{"compound": "otherwise clean Si(001)-2×1, strained by −1.5% in its plane", "system": "reaction PH2* → PH* + H* (decomposition of an adsorbed fragment; the group's H moves to a surface Si atom that is two bonds from its site, and its P atom bonds to a surface Si atom that is two bonds from its site) at the two atoms of one dimer (Si-PH2 and Si-H), 2.29 nm² cell", "method": "transition-state theory on rev-vdW-DF2//r²SCAN+rVV10", "remark": "r2SCAN+rVV10 missed its lab check on barriers; a bare dimer is flat rather than buckled in some state", "log10[k(400 °C)/s⁻¹]": 5.9, "log10[k(600 °C)/s⁻¹]": 7.4, "log10[k(800 °C)/s⁻¹]": 8.4, "log10[k(1000 °C)/s⁻¹]": 9.1}
{"compound": "otherwise clean Si(001)-2×1", "system": "reaction H* + H* → H2(g) (recombinative desorption) at facing atoms of two dimer rows (Si-H and Ge-H), 2.36 nm² cell", "method": "transition-state theory on rev-vdW-DF2//r²SCAN+rVV10", "remark": "r2SCAN+rVV10 missed its lab check on barriers; a bare dimer is flat rather than buckled in some state; a spin crossing wasn't calculated; a state with two lone dangling bonds may have a lower, spin-polarized form", "log10[k(400 °C)/s⁻¹]": -0.3, "log10[k(600 °C)/s⁻¹]": 2.9, "log10[k(800 °C)/s⁻¹]": 4.9, "log10[k(1000 °C)/s⁻¹]": 6.2}
{"compound": "amorphous SiO2 with 4.1 OH per nm²", "system": "reaction O-H* + O-ZrCl3* → (O)2ZrCl2* + HCl (later ligand exchange; following O-H* + ZrCl4 → O-ZrCl3* + HCl; the grafted Zr is bonded to one O and one OH of the surface), 1.45 nm² cell", "method": "transition-state theory on ωB97M-V//r²SCAN+rVV10 with a CCSD(T) cluster correction", "remark": "r2SCAN+rVV10 missed its lab check on barriers; a higher saddle may lie on the way; one patch of a glass that a learned potential made; the products lie above the transition state; the saddle may be that of another motion", "log10[k(100 °C)/s⁻¹]": 6.4, "log10[k(200 °C)/s⁻¹]": 7.7, "log10[k(300 °C)/s⁻¹]": 8.6, "log10[k(400 °C)/s⁻¹]": 9.2}
{"compound": "clean Si(001)-2×1, strained by −3.0% in its plane", "system": "reaction Ga (second layer) + Si (top layer) → Ga (top layer) + Si (second layer) (direct exchange between the top two layers; the two bonded atoms swap places directly, with no adatom or vacancy to help), 2.22 nm² cell", "method": "transition-state theory on rev-vdW-DF2//r²SCAN+rVV10", "remark": "not checked against measurements", "base-10 logarithm of the rate constant (s⁻¹) at 400 °C, with an intermediate as the initial state": 8.0, "base-10 logarithm of the rate constant (s⁻¹) at 600 °C, with an intermediate as the initial state": 9.3, "base-10 logarithm of the rate constant (s⁻¹) at 800 °C, with an intermediate as the initial state": 10.0, "base-10 logarithm of the rate constant (s⁻¹) at 1000 °C, with an intermediate as the initial state": 10.6}